Calculated properties

[r2SCAN] RbMgScF6 [Imma]: effective mass of electrons along the crystallographic b axis = 1.8 m_e, electron effective mass along a = 3.3 m_e, electron effective mass along c = 4.1 m_e
[r2SCAN+rVV10] Ba1 S2 [I4/mcm, no. 140]: me* in the ab plane = 0.66 m_e, electron effective mass along c = 0.59 m_e
[r2SCAN+rVV10] Ga2Te2IBr [Cm]: effective mass of electrons along the crystallographic b axis = 0.16 m_e, me* (19° from [001]) = 0.75 m_e, CB effective mass me* at 19° from the a* direction = 3.6 m_e
[r2SCAN+U+rVV10] Cl6 Ga1 V2 [C2/m, no. 12]: effective mass of electrons along the crystallographic b axis = 1.7 m_e, electron effective mass along a = 39 m_e